DFT results

BeHg2Mg2Te5 [R3m] by PET-OMAD-S (machine-learned potential) -> lowest zone-center optical phonon frequency (negative if imaginary) 14.55 cm-1
LaZn2 [P6/mmm, #191], pressurized to 3 GPa by GGA-PBEsol -> volume change -4.705 %
Cu4OS [P-43m, #215], uniaxially strained by +2% along [111] by PET-OMAD-S+D3(BJ) (machine-learned potential) -> elastic strain energy -1.122 meV per atom, uniaxial stress (tension positive) -1.278 GPa
Ge2SnTiO6 [R3m] by GGA-PBE -> electron band mass 1.35 m0
W6Mo [Fmmm], +1% biaxial strain in the (010) plane by EAM (force field) -> volume 16.0 Å³/atom
TiCoNi2Al2 [Amm2, #38], uniaxially strained by -0.8% along [010] by r²SCAN -> volume 12.3 Å³/atom
B2 YRh by GGA-PBE (remark: without LO-TO splitting) -> highest optical phonon frequency at Γ 138 cm-1
HfNbO4 [P-4m2, #115] by LAK (remark: doubtful: it includes the strain energy of another functional's geometry) -> enthalpy of formation -3.25 eV/atom